ωB97M-V/SMD//B3LYP-D4 gives the 3rd TS of Si-Ge scission in SiGe wet etching (etchant HF, water solvent, cluster model Si(OH)₂F-GeH₃) (3 further explicit waters, etchant at 1 mol/L, associative path; at this point: 2 H transfers) an IAO partial charge of the central Si of 2.05 e and an intrinsic atomic orbital (IAO) charge of the departing germanium of -0.20 e.